With RPBE, we obtain for diffusion of the pair of substitutional S and a vacancy on Al sites along the Σ11 (113)[1-10] symmetric tilt grain boundary in L12 Al3Sc (remark: not checked against measurements) an energy change on moving the defect from bulk Al₃Sc to the boundary (negative if energetically favourable) of -0.76 eV.